Li₂TeCl₆ (P3̄1m), 2D form, 2 layers thick; rVV10; energy of cleavage 0.24 J/m²
PbAt₂ (P6₃mc), 2D form, 4 layers thick; r²SCAN+rVV10; energy of cleavage 0.23 J/m²
Ga2TeS (P-3m1), sheet, 2 layers; CHGNet 0.3.0+D3(BJ) (machine-learned potential); energy of cleavage 0.42 J/m²
Lu2SnCl2 (P-3m1), sheet, 2 layers; r²SCAN+D3(BJ); energy of cleavage 0.25 J/m²
FeCoPBr (Pmm2), sheet, 2 layers; rev-vdW-DF2; energy of cleavage 0.52 J/m²
In₂S₃ (Pbam), 2D form, 2 layers thick; rVV10; energy of cleavage 0.44 J/m²
P (P3̄m1), 2D form, layer number N = 1; r²SCAN+D3(BJ); energy of cleavage 0.28 J/m²
HfZrS₂Te₂ (Cm), 2D form, 2 layers thick; r²SCAN+D3(BJ)-ATM+SOC; energy of cleavage 0.28 J/m²
Hf₂Ti₂Se₅Te₃ (Pm), 2D form, 2 layers thick; rVV10; energy of cleavage 0.41 J/m²
WMoS₃Se (C2/m), 2D form, layer number N = 1; rVV10; energy of cleavage 0.45 J/m²
IrSnSe₄ (C2/m), 2D form, 2 layers thick; r²SCAN+D3(BJ); energy of cleavage 0.44 J/m²
WMo4Se10 (Cm), sheet, 1 layer; rVV10; energy of cleavage 0.46 J/m²
ScOCl (Pmmn), 2D form, layer number N = 1; DFT (LDA); energy of cleavage 0.16 J/m²
Zr₃Se₄Te₂ (C2/m), 2D form, layer number N = 1; r²SCAN+D3(BJ); energy of cleavage 0.34 J/m²
HfZrV₂Se₈ (C2/m), 2D form, layer number N = 1; r²SCAN+D3(BJ); energy of cleavage 0.40 J/m²
ε-InSe, 2D form, 3 layers thick; r²SCAN+D3(BJ); energy of cleavage 0.25 J/m²
GeS (P3m1), 2D form, 5 layers thick; rVV10; energy of cleavage 0.59 J/m²
AlB2N3 (P63/mcm), sheet, 3 layers; rVV10; energy of cleavage 0.36 J/m²
CuSO4 (P21/m), sheet, 1 layer; rVV10 (remark: not the ground state); energy of cleavage 0.29 J/m²
WMoS2Se2 (P2/m), sheet, 2 layers; PET-MAD-S 1.6+D3(BJ) (machine-learned potential); energy of cleavage 0.46 J/m²
YAsS4 (P-1), sheet, 2 layers; rev-vdW-DF2; energy of cleavage 0.27 J/m²
TiF (R3̄m), 2D form, 4 layers thick; rVV10; energy of cleavage 0.37 J/m²
PdNb₂S₂Se₄ (C2/m), 2D form, layer number N = 1; r²SCAN+rVV10; energy of cleavage 0.38 J/m²
Ta₂W₃S₈Se₂ (Cm), 2D form, layer number N = 1; r²SCAN+D3(BJ); energy of cleavage 0.46 J/m²